{"compound": "SSiZr (001)", "space_group": "P4/nmm", "method": "RPBE", "Ead of N using RPBE [eV]": 2.00}